First-principles data

cleavage of the Si-N bond in SiF3-N(SiH3)2 (a Si3N4 model cluster) by aqueous F⁻, A-type (associative) path, +1 explicit H2O, 1 M etchant by r²SCAN-D4/SMD//B3LYP-D4 (remark: this method missed its lab check; in ωB97M-V/SMD it lies below a neighboring minimum, so is no barrier from that side; with so few waters the separated reactants lie too high, so the etchant seems too reactive) -> ΔG‡(TS1) vs. separated reactants (Si–F formation, 25 °C) 25.7 kJ/mol
aqueous oxidation of the Si-Si bond of SiF3-SiH2CH3 (a cluster model of carbon-doped silicon) by H2O2, 1 M etchant, +3 explicit H2O, multi-step oxidation by LC-ωPBE-D3(BJ)/SMD//B3LYP-D4 (remark: this method missed its lab check; in ωB97M-V/SMD it lies below a neighboring minimum, so is no barrier from that side) -> first transition-state free energy with respect to infinitely separated reactants (silicon–oxygen bond formation and hydrogen transfer, 25 °C) 38.5 kJ/mol
the aqueous cleavage of the Ge-Si bond of GeH2(SiH3)-SiH3 (a cluster model of SiGe) by OH⁻, no further explicit waters, etchant at 1 mol/L, direct path with no adduct by LC-ωPBE-D3(BJ)/SMD//B3LYP-D4 (remark: this method missed its lab check; no saddle was found, so a constrained structure stands in for it; with so few waters the separated reactants lie too high, so the etchant seems too reactive) -> ΔG(TS1) vs. separated reactants (Ge-O forms, Ge-Si breaks, 25 °C) 85.0 kJ/mol
the aqueous cleavage of the Si-O bond of Si((CH2)3NH2)(OH)2-OSiH3 (a cluster model of a low-k film or a silane's monolayer) by H3PO4, 3 further explicit waters, etchant at 1 mol/L, associative path by r²SCAN-D4/SMD//B3LYP-D4 (remark: this method missed its lab check; in ωB97M-V/SMD it lies below a neighboring minimum, so is no barrier from that side) -> ΔG‡(TS1) vs. separated reactants (Si–O formation, 25 °C) 10.9 kJ/mol
aqueous cleavage of the Si-As bond of SiF3-AsH2 (a cluster model of arsenic-doped silicon) by HF, explicit solvation by 3 further H2O, 1 mol dm⁻³ etchant, by an associative mechanism by r²SCAN-D4/SMD//B3LYP-D4 (remark: this method missed its lab check; in ωB97M-V/SMD it lies below a neighboring minimum, so is no barrier from that side) -> first transition-state free energy with respect to infinitely separated reactants (silicon–fluorine bond formation and hydrogen transfer, 25 °C) 30.8 kJ/mol
cleavage of the Si-Si linkage in the Si cluster model SiH3-SiH3 by aqueous F⁻, A-type (associative) path, +1 explicit H2O, 1 M etchant by ωB97M-V/SMD//B3LYP-D4 (remark: this method missed its lab check; in ωB97M-V/SMD it lies below a neighboring minimum, so is no barrier from that side; with so few waters the separated reactants lie too high, so the etchant seems too reactive) -> ΔG‡(TS1) vs. separated reactants (Si–F formation, 25 °C) 18.8 kJ/mol
aqueous Ga–O cleavage reaction between NH2OH (reacting at its O site) and Ga(OH)2(H2O)-OGa(OH)2(H2O) (a molecular model of Ga2O3), 3 extra explicit H2O, [etchant] = 1 M, incoming ligand coordinates to the metal first by ωB97M-V/C-PCM//B3LYP-D4 (remark: this method missed its lab check; includes the metal's uptake of water; the metal may hold too few waters; forms with a further bridge, which can be much lower, were left out) -> first transition-state free energy with respect to infinitely separated reactants (gallium–oxygen bond formation and hydrogen transfer, 25 °C) -0.6 kJ/mol, ΔG(separated reactants → intermediate) at 25 °C, with the bond still intact and a new ligand other than water on the metal -23.7 kJ/mol, free energy of the second transition state (Ga–O bond breaking) relative to the isolated reactants at 25 °C 3.3 kJ/mol
scission of the Si–P linkage in SiF3–PH2 (cluster representing Si:P) by the HF2⁻ anion in water, explicit solvation by 3 further H2O, 1 mol dm⁻³ etchant, by an associative mechanism by r²SCAN-D4/SMD//B3LYP-D4 (remark: this method missed its lab check; no saddle was found, so a constrained structure stands in for it; in ωB97M-V/SMD it lies below a neighboring minimum, so is no barrier from that side) -> ΔG‡(TS1) vs. separated reactants (Si–F formation, 25 °C) 27.1 kJ/mol
cleavage of the Ga–O bond in the Ga(OH)2(H2O)–OZn(OH)(H2O)2 cluster (a model of In, Ga, Zn or Sn oxide, e.g. IGZO or ITO) by aqueous HCl, reactants plus 3 explicit H2O, preformed etchant complex conc. 1 M, incoming group attaches to the metal first by PBE0-D3(BJ)/SMD//B3LYP-D4 (remark: this method missed its lab check; includes the metal's uptake of water; the metal may hold too few waters; forms with a further bridge, which can be much lower, were left out) -> ΔG‡(TS1) vs. separated reactants (Ga–Cl formation, 25 °C) -31.4 kJ/mol, ΔG(separated reactants → intermediate) at 25 °C, with the bond still intact and a new ligand other than water on the metal -40.8 kJ/mol, Gibbs energy ΔG of the post-reactive complex relative to the reactants at infinite separation (25 °C) -39.9 kJ/mol
Si–N bond cleavage by HF2⁻ at SiF2-NH in the SiF2NH(SiH2NH) ring (silicon nitride cluster model) in aqueous solution, explicit solvation by 3 further H2O, 1 mol dm⁻³ etchant, by an associative mechanism by r²SCAN-D4/SMD//B3LYP-D4 (remark: this method missed its lab check; in ωB97M-V/SMD it lies below a neighboring minimum, so is no barrier from that side) -> ΔG‡(TS1) vs. separated reactants (Si–F formation, 25 °C) 22.6 kJ/mol
the aqueous cleavage of the Si-Si bond of SiF3-Si(SiH3)2GeH3 (a cluster model of SiGe) by HF2⁻, 3 further explicit waters, etchant at 1 mol/L, associative path by PBE0-D3(BJ)/SMD//B3LYP-D4 (remark: this method missed its lab check; no saddle was found, so a constrained structure stands in for it) -> ΔG‡(TS1) vs. separated reactants (Si–F formation, 25 °C) 31.7 kJ/mol